Crystal; Space group; System; Method; Electron affinity [eV]
MgCd4SeTe4; Cm; (010) facet, t_film = 9.1 Å; HSE06 hybrid DFT; 3.62